Calculated properties

[r2SCAN] NbN (P-6m2), Zn migration by the vacancy mechanism, on N's site, paired with a vacancy of N: net Bader charge of the Zn atom in the transition state = -0.82 e, local magnetic moment on Zn in the transition state = 0 μB, relaxation volume ΔV_rel at the transition state = 13.5 Å³, closest Zn-Nb contact in the saddle-point configuration = 2.31 Å, closest Zn-N contact in the saddle-point configuration = 2.95 Å
[r2SCAN+rVV10 on rescaled rev-vdW-DF2 geometries] Si-terminated NbSi2(10-12) surface with one Si atom at 1.9 Å depth replaced by Nb (remark: the same calculation in rev-vdW-DF2 missed its lab check on pure metals): reaction energy ΔE for host + Nb(s) → Nb-substituted host + Si(s) = 1.61 eV, impurity segregation energy, E(this site) − E(same site type 4.1 Å deep) = -0.26 eV
[r2SCAN] m-HfO2, C_{O}–Si_{Hf} pair, O site with Hf coordination number 4 and average bond distance 2.20 Å, supercell moment 0 μB for charge +2, 1 μB for charge +1, metastable atomic arrangement for charge +2 (remark: it has rearranged away from the named sites; one charge is never the lowest (negative U); such energies were too low in their lab check): vertical luminescence energy for conduction-band electron capture, initial defect charge +2 = 1.82 eV, vertical photoionization energy for electron emission from charge state +1 = 4.16 eV
[HSE06 on r2SCAN geometries] am-Ga2O3, Ga atom (bonded to 5 O; 3.86 Å from the defect) at an O vacancy holding two H (charge 0; as two H on metals; the missing O was bonded to 3 Ga; nearest metals Ga at 1.8 Å, Ga at 1.9 Å, Ga at 2.0 Å, Ga at 2.8 Å and Ga at 3.2 Å) (remark: such values missed their lab check; a learned potential made the glass): C_Q (e²qQ/h) of ⁷¹Ga = -28.9 MHz
[DD-PBE0 on HSE06 geometries] α-Al2O3 (R-3c), Cr on Al's site, charge +1, spin 1, about C1 symmetry, nucleus: O with 1 Cr at 1.85 Å and 3 Al at 1.89 to 2.03 Å, 1.85 Å from the atom with the most spin: ¹⁷O isotropic hyperfine coupling constant = 2.99 MHz, ¹⁷O anisotropic HFCC A_aniso (A∥ = A_iso + 2A_aniso) = -3.24 MHz, CQ(¹⁷O) = -3.01 MHz, Voronoi spin population of the atom = 0.007 electrons
[rev-vdW-DF2] C2H4(ads) → 2 CH2(ads) on Ir(100) (remark: not checked against measurements): ΔE_rxn (species adsorbed separately) = -0.02 eV
[r2SCAN+rVV10//rev-vdW-DF2] RhCl(PF3)2* + Al(CH3)2* → Al(CH3)2Cl* + Rh(PF3)2* on Rh(100) (remark: the same calculation in rev-vdW-DF2 missed its lab check; a bond is so stretched that an adsorbate may be little more than its pieces): Ea relative to separately adsorbed reactants = 0.41 eV
[HSE06] V_Si near the SiO2/Si0.75Ge0.25(001) interface (Si0.75Ge0.25 pseudomorphic to Si), 3.5 Å deep in Si0.75Ge0.25 from interface 1, site coordinated by 1 Ge and 3 Si (remark: one site in one model; one charge is only metastable; the defect moves or rebonds away from this site; a nearby site is lower; a lower state of another sort isn't counted; includes a wider rearrangement of the stack; this method missed its lab check; includes rebonding): ΔQ between the relaxed geometries of charge states +2 and 0 = 20.5 amu^½ Å